Calculated properties

| formula | case | functional | remark | result |
|---|---|---|---|---|
| amorphous multicomponent oxide with In, Ga and Zn cations in a mole ratio of 1:1:4 | O atom (neighbours Ga at 1.90 Å (which has 4 O), Zn at 1.94 Å (4 O), Zn at 1.98 Å (3 O), Zn at 2.05 Å (3 O); 3.17 Å from the defect) at an O vacancy (charge 0; the missing O was bonded to 4 Zn; nearest metals Zn at 1.5 Å, Zn at 1.8 Å, Zn at 1.9 Å, Zn at 3.2 Å and Zn at 3.3 Å) | LAK on r2SCAN geometries | such values missed their lab check; a learned potential made the glass; the sign means little, as η is near 1 | quadrupole coupling C_Q of ¹⁷O -2.03 MHz; field-gradient asymmetry η 0.96 |
| a-InGaZnO$_4$ obtained at a quenching rate of 3 K ps⁻¹ | O atom (bonded to 2 In, 1 Ga and 1 Zn; 2.87 Å from the defect) at an O vacancy holding two H (charge +2; as one H on metal and a hydroxyl; the missing O was bonded to 2 In and 1 Ga; nearest metals Ga at 1.9 Å, In at 2.0 Å, In at 2.3 Å, Ga at 3.3 Å and Zn at 3.6 Å) | LAK on r2SCAN geometries | such values missed their lab check; a learned potential made the glass | quadrupole coupling C_Q of ¹⁷O 2.40 MHz |
| amorphous In-Ga-Zn oxide (In:Ga:Zn = 5:1:6) | O atom (bonded to 4 In at 2.13 to 2.29 Å), defect-free, quenched sample 4 | LAK on r2SCAN geometries | such values missed their lab check; a learned potential made the glass | quadrupole coupling C_Q of ¹⁷O 3.46 MHz |
| am-Ga$_2$O$_3$ | O atom (bonded to 3 Ga at 1.85 to 1.94 Å), defect-free, melt-quenched sample 3 | HSE06 on r2SCAN geometries | such values missed their lab check; a learned potential made the glass | quadrupole coupling C_Q of ¹⁷O 4.96 MHz |
| non-crystalline In-Ga oxide of metal composition In:Ga = 1:5 | O atom (bonded to 3 Ga at 1.86 to 1.89 Å), defect-free, melt-quenched sample 1 | DFT (r2SCAN) | such values missed their lab check; a learned potential made the glass | quadrupole coupling C_Q of ¹⁷O 4.98 MHz; field-gradient asymmetry η 0.72 |
| amorphous In-Ga oxide (In:Ga = 1:2) | O atom (bonded to 3 Ga at 1.85 to 1.94 Å), defect-free, quenched sample 1 | r2SCAN with semicore states | such values missed their lab check; a learned potential made the glass | quadrupole coupling C_Q of ¹⁷O 6.46 MHz |
| non-crystalline In-Zn oxide of metal composition In:Zn = 1:1 | O atom (bonded to 2 In and 2 Zn; 3.08 Å from the defect) at an O vacancy (charge 0; the missing O was bonded to 2 In and 1 Zn; nearest metals In at 1.7 Å, Zn at 1.7 Å, In at 1.8 Å, Zn at 3.4 Å and Zn at 3.5 Å) | LAK on r2SCAN geometries | such values missed their lab check; a learned potential made the glass | quadrupole coupling C_Q of ¹⁷O -2.41 MHz |
| non-crystalline In-Ga oxide of metal composition In:Ga = 3:1 | O atom (bonded to 3 In; 3.06 Å from the defect) at an O vacancy (charge +2; the missing O was bonded to 4 In; nearest metals In at 2.0 Å, In at 2.2 Å, In at 2.3 Å, In at 3.0 Å and Ga at 3.2 Å) | LAK on r2SCAN geometries | such values missed their lab check; a learned potential made the glass; the sign means little, as η is near 1 | quadrupole coupling C_Q of ¹⁷O 3.80 MHz |